SrV4O9 (No. 85) | r2SCAN+U | Δa/a0 in percent at a ΔV/V0 of 1% 0.02 | Δc/c0 in percent at a ΔV/V0 of 1% 0.95
Mg2Pt3O8 (C2/m), electrons | r2SCAN + spin-orbit coupling | thermoelectric power (TEP) at 900 K with doping of 1e+18 per cubic centimetre -784 μV K⁻¹ | thermoelectric power (TEP) at 900 K with doping of 1e+19 per cubic centimetre -586 μV K⁻¹ | thermoelectric power (TEP) at 900 K with doping of 1e+20 per cubic centimetre -388 μV K⁻¹ | thermoelectric power (TEP) at 900 K with doping of 1e+21 per cubic centimetre -189 μV K⁻¹
RhSi3P3 (No. 4) | r2SCAN | αe 0.153 | polaron binding energy for electrons 6.6 meV | effective mass of the electron polaron 0.66 m_e | Frohlich coupling strength for holes 0.192 | hole polaron binding energy 8.2 meV | m* (hole polaron) 0.99 m_e
RbScO2 (No. 166) | r2SCAN | centre of the most intense infrared absorption band 253 cm^-1 | intensity of the strongest IR band 2500 km/mol | infrared intensity sum 3189 km/mol | highest polar LO phonon frequency 601 cm^-1
monoclinic SrC2, conduction electrons | r2SCAN + spin-orbit coupling | (S²σ/τ)_max at room temperature 3.9 ×10¹⁰ W/(m K² s) | (S²σ/τ)_max at T = 600 K 11 ×10¹⁰ W/(m K² s) | (S²σ/τ)_max at T = 900 K 20 ×10¹⁰ W/(m K² s)
NdTeCl (P4/nmm) | r2SCAN and r2SCAN+rVV10 | highest polar LO phonon frequency 249 cm^-1
cubic ThO2 | r2SCAN | maximum phonon wavenumber 593 cm^-1 | frequency of the highest longitudinal optical (LO) mode at the Γ point 576 cm^-1 | average phonon frequency 301 cm^-1 | Debye temperature ΘD based on the mean phonon frequency ⟨ω⟩ 578 K | width of the widest forbidden frequency range between phonon bands 73 cm^-1 | zero-point energy 56.0 meV/atom [experimental value: zone-centre LO phonon = 568 cm⁻¹ (fluorite), Debye temperature = 560 K]
Bi4SiSe7 (No. 164) | HSE06 + spin-orbit coupling | a-axis Seebeck coefficient αa (undoped, T = 300 K) -222 μV K⁻¹ | a-axis Seebeck coefficient αa (undoped, T = 600 K) -165 μV K⁻¹ | a-axis Seebeck coefficient αa (undoped, T = 900 K) -135 μV K⁻¹
Sr2Hf3S8 (No. 12) | r2SCAN+rVV10 | rms vibrational amplitude of Sr in the a direction at 298 K 0.100 angstrom | square root of the b-axis mean-square displacement of Sr at 298 K 0.113 angstrom | rms displacement of Sr along c at 298 K 0.112 angstrom | rms vibrational amplitude of Hf in the a direction at 298 K 0.102 angstrom | square root of the b-axis mean-square displacement of Hf at 298 K 0.096 angstrom | rms displacement of Hf along c at 298 K 0.095 angstrom
Y3C4 (P4/mnc), C 1s core level, reference: graphite, in space group 194 | r2SCAN | binding energy relative to the Fermi level 282.48 eV | XPS binding energy shift -1.92 eV | core-level shift excluding final-state screening -0.87 eV | screening contribution to ΔEB -1.04 eV
RbTlSiS3 (No. 12) | r2SCAN+rVV10 | mean phonon frequency ⟨ω⟩ for Rb atoms 69 cm^-1 | mean phonon frequency ⟨ω⟩ for Tl atoms 45 cm^-1 | mean phonon frequency ⟨ω⟩ for Si atoms 387 cm^-1 | mean phonon frequency ⟨ω⟩ for S atoms 224 cm^-1
CaIr2B2 (Fddd), holes | HSE06 + spin-orbit coupling | thermoelectric power (TEP) at room temperature with doping of 1e+18 per cubic centimetre 6 μV K⁻¹ | thermoelectric power (TEP) at room temperature with doping of 1e+19 per cubic centimetre 6 μV K⁻¹ | thermoelectric power (TEP) at room temperature with doping of 1e+20 per cubic centimetre 6 μV K⁻¹ | thermoelectric power (TEP) at room temperature with doping of 1e+21 per cubic centimetre 13 μV K⁻¹
La2Zr2O5S2 (No. 139) | r2SCAN | mean polar LO phonon energy 64 meV
Ca3BiAs (No. 59) | r2SCAN+rVV10 | maximum phonon wavenumber 256 cm^-1 | average phonon frequency 136 cm^-1 | Debye temperature ΘD based on the mean phonon frequency ⟨ω⟩ 260 K | width of the widest forbidden frequency range between phonon bands 0 cm^-1 | zero-point energy 25.2 meV/atom | constant-volume specific heat (Cv, 298 K) 0.296 J/g·K
La6MgSn2S14 (No. 143) | r2SCAN (remark: signs depend on the cell's orientation) | electronic contribution to the Pockels coefficient r33 -0.47 pm/V | electronic contribution to the Pockels coefficient r13 0.43 pm/V | electronic contribution to the Pockels coefficient r51 0.43 pm/V | electronic contribution to the Pockels coefficient r41 0.00 pm/V | electronic contribution to the Pockels coefficient r22 -0.03 pm/V | electronic contribution to the Pockels coefficient r11 0.02 pm/V
Rb4PbO4 (No. 2), 300 K | r2SCAN | median free path of the heat carriers 12 nm | median phonon group velocity (heat-carrying modes) 1.5 km s⁻¹ | median τ of heat-carrying phonons 7.5 ps
Bi3InO6 (No. 148), holes in the valence band | r2SCAN + spin-orbit coupling | thermoelectric power (TEP) at room temperature with doping of 1e+18 per cubic centimetre 741 μV K⁻¹ | thermoelectric power (TEP) at room temperature with doping of 1e+19 per cubic centimetre 542 μV K⁻¹ | thermoelectric power (TEP) at room temperature with doping of 1e+20 per cubic centimetre 344 μV K⁻¹ | thermoelectric power (TEP) at room temperature with doping of 1e+21 per cubic centimetre 146 μV K⁻¹
Na3VO4·3H2O (No. 146) | r2SCAN | mean phonon frequency ⟨ω⟩ for Na atoms 191 cm^-1 | mean phonon frequency ⟨ω⟩ for V atoms 411 cm^-1 | mean phonon frequency ⟨ω⟩ for O atoms 402 cm^-1 | mean phonon frequency ⟨ω⟩ for H atoms 1694 cm^-1
HoSI (No. 59) | r2SCAN+rVV10 and r2SCAN | αe 2.07 | polaron binding energy for electrons 57 meV | effective mass of the electron polaron 1.1 m_e | mean polar LO phonon energy 27 meV
stibioclaudetite (SbAsO3) (P21/c) | HSE06 | high-frequency dielectric constant ε∞ 4.13 | real part of the refractive index 2.03 | optical anisotropy Δn 0.127 | sub-bandgap reflectance 0.116 | electronic part of the polarisability (αel) 9.67 Å³ per formula unit
MgZnSeS (No. 156), holes in the valence band | r2SCAN + spin-orbit coupling | (S²σ/τ)_max at room temperature 5.4 ×10¹⁰ W/(m K² s) | (S²σ/τ)_max at T = 600 K 19 ×10¹⁰ W/(m K² s) | (S²σ/τ)_max at T = 900 K 35 ×10¹⁰ W/(m K² s)
Sr2CaAs2 (Ibam) | r2SCAN and r2SCAN+rVV10 | highest polar LO phonon frequency 262 cm^-1
BaAgAuSnSe4 (No. 5) | r2SCAN+rVV10 and r2SCAN (remark: signs depend on the cell's orientation) | e34 coefficient 0.09 C/m² | e36 coefficient 0.09 C/m²
SrVO3Cl (No. 62) | r2SCAN | 1D u_rms(Sr) at 298 K 0.106 angstrom | 1D u_rms(V) at 298 K 0.080 angstrom | 1D u_rms(O) at 298 K 0.105 angstrom | 1D u_rms(Cl) at 298 K 0.113 angstrom